Calculated properties

HI₂Sc in #160
functional: rVV10
remark: doubtful
CBM effective mass: 1.04 m₀

Sb₂Se₄Te in #12
functional: rev-vdW-DF2
CBM effective mass: 0.18 m₀